Q: What does r²SCAN give for KTi3Mo10S26 (space group P63/m)?
A: The D_calc is 3.39 g/cm3, the formation energy with respect to competing phases is 70 meV atom⁻¹ and the cohesive energy is 4.77 eV/atom.

Q: What does r2SCAN+rVV10 give for Ge15Si8 (space group Pm-3n)?
A: The D_calc is 3.86 g/cm3, the formation energy with respect to competing phases is 87 meV atom⁻¹ and the cohesive energy is 4.24 eV/atom.

Q: What does r²SCAN give for Sn3Ta7O20 (space group Cc)?
A: The bulk modulus K is 134 GPa.

Q: What does r²SCAN give for CsTi6C4O4 (space group P21/m)?
A: The magnetization M is 0.00 μ_B/atom.

Task: estimate the PBEsol result for Ba2Sr2La12Ni16Sn29Sb3 (space group Cmm2).
Answer: magnetization M 0.00 μ_B/atom

Q: What does r²SCAN give for Ti3W2N6 (space group Cmmm)?
A: The bulk modulus K is 306 GPa.

Task: estimate the r2SCAN+DMFT at 600 K with a fixed double counting, paramagnetic result for Ti4Co9Al3 (space group Pm-3m) (double counting: fixed, kelvin: 600).
Answer: PM-state E_gap (DMFT) 0.0 eV

Task: estimate the r²SCAN result for Ni8Rh4GeSb8Te7 (space group P3m1).
Answer: magnetization M 0.00 μ_B/atom

Task: estimate the HSE06 result for NaLiMgSiTe4 (space group P21/m).
Answer: computed energy band gap 1.26 eV

Task: estimate the r²SCAN result for Nd11As12Se11 (space group Pm).
Answer: ΔH_f -1.62 eV/atom

Q: What does a learned potential, on a structure that the potential relaxed and DFT didn't give for Bi4Mn6O19 (space group I23)?
A: The MLIP-relaxed volume (no DFT relaxation) is 10.95 Å3/atom, the ΔE_f with both energy and relaxation from an ML potential instead of DFT is -1.522 eV/atom and the ΔE_MLIP vs. competing phases (MLIP-relaxed, not DFT-relaxed) is 72 meV atom⁻¹.

Task: estimate the r2SCAN+rVV10 result for a (101)-oriented alpha-SnS surface (space group Pnma).
Answer: IP 4.62 eV
In the lab, SnS (Pnma) shows an ionisation energy of 4.71 eV (single crystal, 300 K, XPS).

Task: estimate the DD-r2SCANH with spin-orbit coupling result for Rb2Zn2ThSeS4 (space group Cmcm).
Answer: DD-r2SCANH minimum direct gap minus fundamental gap 0.04 eV

Task: estimate the r2SCAN+rVV10 result for Cd29In2Se24S8 (space group P-42m).
Answer: ΔH_f -0.72 eV/atom

Q: What does r²SCAN give for Fe4BeSbAs (space group P4/mbm)?
A: The D_calc is 7.52 g/cm3, the formation energy with respect to competing phases is 54 meV atom⁻¹, the cohesive energy is 4.01 eV/atom and the DOS at E_F is 0.54 per eV per atom.

Q: What does G₀W₀@r2SCAN, with spin-orbit coupling where it matters, at 300 K give for InGa3O6 (space group P-1) (start: r²SCAN, carriers: electrons)?
A: The conduction-band density of states mass from G₀W₀ is 0.25 m_e.

Task: estimate the r²SCAN result for Sc3BO6 (space group Pnma).
Answer: shear modulus μ 86 GPa and Young's modulus 223 GPa

Q: What does r2SCAN+rVV10 give for a (0001)-oriented SnO2 surface (space group P-3m1)?
A: The specific surface energy is 0.17 J/m².

Q: What does r²SCAN give for Mg3NF3 (space group Pm-3m)?
A: The magnetization M is 0.00 μ_B/atom.

Q: What does r2SCAN+rVV10 give for LiInSe2 (space group R-3m)?
A: The D_calc is 5.44 g/cm3 and the cohesive energy is 3.41 eV/atom.
Experimentally, LiInSe2 (orthorhombic, Pna21) has a density of 4.47 g/cm³.

Q: What does r2SCAN+U (on a learned potential's structures, which DFT didn't relax again where its forces were small, with any size correction from that potential's own relaxations) give for Y2CuO4 (space group Cmce)?
A: The oxygen vacancy migration energy for three-dimensional diffusion is 1.24 eV.

Task: estimate the r2SCAN+U result for CuMn2O4 (space group P4122).
Answer: D_calc 5.35 g/cm3, formation energy with respect to competing phases 33 meV atom⁻¹ and DOS at E_F 0.21 per eV per atom
In the lab, CuMn2O4 (Fd-3m) shows a density of 5.01 g/cm³.

Task: estimate the r²SCAN result for Ag3AsSe4 (space group I-42m).
Answer: average volume per atom 26.1 Å3/atom

Task: estimate the r²SCAN result for TaMoN2 (space group Pnma).
Answer: ΔH_f -0.91 eV/atom